Simulation summary

We ran r2SCAN+rVV10 with HSE06 band edges on tantalum in an interstitial position in ordered InAs0.25P0.75 (space group #215) (an ordered alloy) (remark: a lower state may be missing; a charge may not be stable) and found that its highest stable defect charge state is 5 e.

When gaseous TaF3Cl⁻ (singlet, anion of: chlorotrifluorotantalum) is calculated with ωB97X-D3(BJ), the zero-point vibrational energy is 0.180 eV, the ω_min (harmonic) is 63 1/cm and the highest harmonic vibrational frequency is 633 1/cm.

When an oxygen–silicon defect pair (O_i–Si_Hf) in hafnium dioxide (space group #29) (in its lowest form at each charge) is calculated with hybrid DFT (HSE06) (remark: not checked against measurements), the lowest principal elastic dipole moment at charge 0 (positive sign: defect expands the lattice) is -1.2 eV, the middle principal value of the elastic dipole tensor P_ij at q = 0 (positive = expands the crystal) is 5.9 eV and the elastic dipole tensor, max. principal value (q = 0, > 0 for expansion) is 15.2 eV.

When CH2NH(ads) on Mo(110) is calculated with rev-vdW-DF2, the ΔE_ZPE,ads is 0.01 eV, the net atoms-in-molecules (AIM) charge of the adsorbate is -0.88 e, the work function shift on adsorption at 1 adsorbate per 1.12 nm² is -0.46 eV and the maximum harmonic vibrational wavenumber of the adsorbate is 3361 1/cm.

We ran DFT (r2SCAN) on LaPd2In (space group #194) (r2SCAN structure) and found that its average Fermi velocity is 6.53 ×10⁵ m/s.

When the recoil ejection of O from the surface of SiO2 in the α-cristobalite phase with 4.9 F atoms per nm² on its (101) facet (kick 25° from the outward normal at a random open azimuth to the O atom, which has 2 O-Si bonds to the surface and lies 1.42 Å below the highest atom, 1.63 nm² cell at 0 K, one trajectory after a recoil of 14.03 eV) is calculated with r2SCAN molecular dynamics, the m(O) within the atomic spheres at t = 5.02 fs is 0.00 μ_B, the m(O) within the atomic spheres at t = 10.07 fs is 0.00 μ_B, the m(O) within the atomic spheres at t = 16.63 fs is 0.51 μ_B, the m(O) within the atomic spheres at t = 24.85 fs is 1.25 μ_B, the m(O) within the atomic spheres at t = 34.47 fs is 1.40 μ_B and the m(O) within the atomic spheres at t = 45.4 fs is 1.48 μ_B.

We ran transition-state theory with Eckart tunneling on PW6B95-D3(BJ)//ωB97X-D3(BJ) on the ligand redistribution AlH(CH3)2(g) + SiH2Cl2(g) → AlH(CH3)Cl(g) + SiH2ClCH3(g) (remark: not checked against measurements) and found that its base-10 logarithm of the limiting high-pressure rate constant k_∞ in cm³ molecule⁻¹ s⁻¹ at 100 °C is -23.7, its base-10 logarithm of the limiting high-pressure rate constant k_∞ in cm³ molecule⁻¹ s⁻¹ at 200 °C is -21.9, its base-10 logarithm of the limiting high-pressure rate constant k_∞ in cm³ molecule⁻¹ s⁻¹ at 300 °C is -20.7 and its base-10 logarithm of the limiting high-pressure rate constant k_∞ in cm³ molecule⁻¹ s⁻¹ at 400 °C is -19.8.

We ran B2GP-PLYP-D3(BJ)//ωB97X-D3(BJ) on the gas-phase dissociative ionization e⁻ + PCl2(OtBu) → PCl(OtBu) + Cl⁺ + 2 e⁻ (remark: not checked against measurements) and found that its thermodynamic threshold (T = 0 K) is 16.28 eV.

We ran transition-state theory on optB88-vdW//r2SCAN+rVV10 on the reaction Mo(PhEt)2 → C16H19Mo* + H* (by C-H scission; Mo(PhEt)2 = bis(ethylbenzene)molybdenum) at a full inhibitor layer of bis(dimethylamino)dimethylsilane (bound by SiMe2(NMe2)2 → SiC4H12N* + C2H6N*; 1.3 per nm²) on bare (110) face of tungsten (1.48 nm² cell, gas at 10 Pa) (remark: not checked against measurements; a structure isn't fully relaxed; assumes that the H is carried off; the inhibitors move aside, over an unknown barrier; with estimated vibrations) and found that its log10(net TOF / s⁻¹) at 150 °C, without competing reactions is -5.3, its log10(net TOF / s⁻¹) at 250 °C, without competing reactions is -4.9 and its log10(net TOF / s⁻¹) at 350 °C, without competing reactions is -4.6.

When dizirconium silicide (space group #140) (stoichiometric crystal) is calculated with RPBE + transition-state theory with r2SCAN vibrations (remark: the same calculation in r2SCAN missed its lab check on diffusion in compounds; a lower path may exist), the Arrhenius activation energy of the basal-plane mass-transport diffusion coefficient of Zr (not the tracer coefficient) at 300 °C is 5.07 eV, the common logarithm of the basal-plane net-transport diffusivity (not the tracer value) of zirconium in cm²/s at 100 °C is -68.6, the common logarithm of the basal-plane net-transport diffusivity (not the tracer value) of zirconium in cm²/s at 300 °C is -44.6 and the common logarithm of the basal-plane net-transport diffusivity (not the tracer value) of zirconium in cm²/s at 400 °C is -38.0.

When a Ga atom (bonded to 4 O; 3.36 Å from the defect) at an O vacancy holding two H (charge 0; as two H on metals; the missing O was bonded to 3 In and 1 Ga; nearest metals Ga at 1.7 Å, In at 2.1 Å, In at 2.3 Å, In at 2.6 Å and Zn at 3.4 Å) in amorphous InGaZnO4 is calculated with DFT (r2SCAN) (remark: not checked against measurements; a learned potential made the glass; with the core hole its sign may differ), the Ga 1s XPS binding energy shift (initial-state approximation) referenced to the mean of all Ga sites in the defect-free film is -0.14 eV and the ΔE_B(Ga 1s, initial state) with respect to the same site in the defect-free cell is -0.22 eV.

We ran r2SCAN+rVV10 on B3-type Al0.67Sc0.33N with Y at 8.33% cation-site occupancy (stress-free, one quasi-random Al28Sc16Y4N48 cell) (remark: the same calculation in HSE06 missed its lab check) and found that its calculated E_gap (counting any defect levels) is 2.89 eV.

When Mg/O co-substituted wurtzite GaN (2.08% of cation sites Mg, 2.08% of anion sites O) (stress-free, one quasi-random Ga47MgN47O cell) is calculated with r2SCAN+rVV10 (remark: this method missed its lab check), the high-frequency dielectric constant perpendicular to the c axis is 5.34 and the high-frequency relative permittivity ε_∞ along c is 5.49.

When heavily doped InGaZnO4 (R3m) in which 3.1×10²¹ thallium atoms per cm³ replace 25% of the indium atoms (crystal with Ga and Zn in separate layers, periodic array of neutral dopants, at the undoped r2SCAN lattice, no spin-orbit coupling) is calculated with HSE06 on r2SCAN geometries (remark: not checked against measurements), the ratio of doped to pristine conduction band velocity where E_F would lie with one electron per dopant, corrected for the array's zone folding is 0.99, the conduction-band unfolding weight at the nominal Fermi energy for one electron per impurity is 75 %, the site-projected CB weight on Tl (at the filling level for 1 electron/dopant) is 27 % and the wavefunction weight of the undoped conduction band on the replaced atom, at the nominal Fermi level for one electron per impurity atom is 5.7 %.

When one niobium atom on a free-standing graphene sheet with a double-vacancy defect is calculated with RPBE on r2SCAN+rVV10 geometries (remark: the same calculation in r2SCAN+rVV10 missed its lab check), the E_b at the lowest-energy site, relative to the free atom (positive = bound) is 7.00 eV, the relative energy of the permeation transition state (reference: isolated atom) is -4.72 eV, the most favorable site energy, adatom on the perfect sheet as reference is -6.27 eV and the energy of the penetration transition state referenced to the adatom on the pristine sheet is -3.99 eV.

When the NbClI4···AlCl2I product complex formed by gas-phase ligand exchange between NbI5 and AlCl3 (singlet) is calculated with ωB97X-D3(BJ), the scissile Nb–I bond distance is 5.21 angstrom, the Mayer bond order of the reaction's scissile Nb–I bond is 0.00, the scissile Al–Cl bond distance is 2.22 angstrom, the Mayer bond order of the reaction's scissile Al–Cl bond is 0.73, the Nb–Cl distance (bond formed in the reaction) is 2.62 angstrom and the Nb–Cl Mayer BO (bond made in the reaction) is 0.56.

We ran HSE06 on r2SCAN geometries on an O atom (bonded to 3 Ga; 3.77 Å from the defect) at an O vacancy holding two H (charge 0; as two H on metals; the missing O was bonded to 2 Ga and 2 Zn; nearest metals Zn at 1.8 Å, Ga at 2.0 Å, Ga at 2.1 Å, Zn at 2.3 Å and Ga at 3.3 Å) in amorphous Ga-Zn oxide (Ga:Zn = 5:1) (remark: such values missed their lab check; a learned potential made the glass) and found that its ¹⁷O C_Q is 4.93 MHz.

We ran CCSD(T)//PBE0-D3(BJ) on the gas-phase reaction Zr(OMe)4(py) → Zr(OMe)4 + pyridine (py: pyridine) (remark: not checked against measurements) and found that its DH_298 (bond dissociation enthalpy) is 64.5 kJ mol⁻¹.

When SiH2F adsorbed at the Ru/Si-terminated (110) face of CsCl-type RuSi is calculated with r2SCAN+rVV10//rev-vdW-DF2 (remark: the same calculation in rev-vdW-DF2 missed its lab check), the formation energy referenced to gas-phase HF, SiH4 and H2 is -2.71 eV.

We ran LDA on r2SCAN+rVV10 geometries on a metal-ferroelectric-metal stack of (001)-oriented P4mm BaTiO3 and Al(001) electrodes at zero bias (16 cation planes thick, ending in TiO2 below and BaO above, fcc Al strained to fit the film, abrupt single-domain model, polarized away from the top interface) (remark: the same calculation in HSE06 missed its lab check; an electrode reconstructed; carriers spilled into the film in r2SCAN+rVV10, so barriers and fields reflect a pinned band edge, not the interface) and found that its electron Schottky barrier height with polarization pointing away from the interface is -0.45 eV, its n-type SBH (polarization into the interface) is -0.15 eV, its depth of the valence-band maximum below the electrode Fermi level (P away from the interface) is 2.21 eV and its hole Schottky barrier height with polarization pointing toward the interface is 1.91 eV.

We ran PBE0-D3(BJ)//ωB97X-D3(BJ) on gaseous AlH3(NMe3) (name: trihydrido(trimethylamine)aluminium) (remark: not checked against measurements) and found that its vertical ionisation energy (VIE) is 9.52 eV and its adiabatic IP is 8.44 eV.

When an O atom (neighbours Ga at 1.86 Å (which has 4 O), Zn at 1.95 Å (4 O), In at 2.15 Å (5 O)) in amorphous phase of In-Ga-Zn-O with 1:3:6 cation stoichiometry (defect-free, quenched sample 1, 1 eV broadening, energy scale calibrated to ZnO's measured peak) is calculated with r2SCAN with half a core hole (remark: such values missed their lab check; a learned potential made the glass), the X-ray absorption onset E_onset at the O K edge (0.25 Mb criterion) is 531.42 eV, the O K-edge absorption centroid position in the 528–548 eV window is 538.89 eV, the O K-edge XANES peak energy (peak 1 of 4) is 533.6 eV, the E_peak (O K-edge XAS, 2nd of 4 peaks) is 534.9 eV, the O K-edge XANES peak position (peak 3 of 4) is 537.1 eV and the E_peak (O K-edge XAS, peak 4 of 4) is 543.7 eV.

When Nb5N6 (space group #193) is calculated with RPBE//rev-vdW-DF2 (remark: not checked against measurements), the ΔH_f is -0.92 eV/atom.

We ran DFT (r2SCAN) on oxygen vacancy near the a-SiO2/a-InGaZnO4 interface (model 2) (4.4 Å into the amorphous SiO2 from interface 2, at a site bonded to 2 Si) (remark: one site in one model; one charge is only metastable; the same calculation in HSE06 missed its lab check) and found that its thermodynamic charge-state transition energy (+2/+1) measured from the valence band top of amorphous InGaZnO4 is 1.82 eV and its thermodynamic charge-state transition energy (+1/0) measured from the valence band top of amorphous InGaZnO4 is -0.14 eV.